DFT results

H interstitial near the m-HfO$_2$(001)/a-SiO$_2$ interface, 0.6 Å into the monoclinic HfO2 from interface 2, bonded to 1 O at charge +2, bonded to 1 Hf + 1 Si at charge -1 / HSE (remark: one site in one model; a metastable level; a lower state of another sort isn't counted; the H stays a proton, with its electrons on the stack's own atoms; its depth differs with its charge; this method missed its lab check; includes rebonding) / vertical charge-transition level from 0 to +1, measured from the m-HfO$_2$ valence-band maximum 1.26 eV / relaxation energy after the vertical transition from charge 0 to +1 3.87 eV / total mass-weighted displacement, +1/0 9.8 amu^½ Å